First-principles data

Within r2SCAN, La2Pd4AgAs3 (space group P-4m2) is found to have an E$_{form}$ of -0.90 eV per atom.

Mn$_{2}$ScO$_{6}$ (space group P-31m, #162) was studied in r2SCAN+U, where its E$_{form}$ equals -2.26 eV per atom.

KLi$_{3}$Fe(C$_{2}$O$_{4}$)$_{3}$ (space group C2/c, #15) was studied in r2SCAN+U, where its E$_{form}$ equals -1.67 eV per atom.

Mg2Ag5Au5 (space group C2/m) was studied in r2SCAN, where its E$_{form}$ equals -0.21 eV per atom.

Within r2SCAN+U, RbMnHP$_{3}$O$_{10}$ (space group C2, #5) is found to have an E$_{form}$ of -2.32 eV per atom.

Within r2SCAN+U, NaUCl$_{5}$ (space group C2/c, #15) is found to have an E$_{form}$ of -2.06 eV per atom.

Ce$_{2}$NiF$_{10}$·8H$_{2}$O (space group P2$_{1}$/c, #14) was studied in r2SCAN+U+rVV10, where its E$_{form}$ equals -1.99 eV per atom.

Y3MgRh8 (space group R3m) was studied in r2SCAN, where its E$_{form}$ equals -0.67 eV per atom.

Rb2CaPbSb2 (space group Ibam) was studied in r2SCAN+rVV10, where its E$_{form}$ equals -0.68 eV per atom.

Sc₂FeInC (space group P4/mmm) was studied in r2SCAN, where its E$_{form}$ equals -0.50 eV per atom.

CuZnIrO$_{4}$ (space group Imma, #74) was studied in r2SCAN, where its E$_{form}$ equals -1.01 eV per atom.

CsCl$_{5}$ (space group C2/m, #12) was studied in r2SCAN+rVV10, where its E$_{form}$ equals -0.97 eV per atom.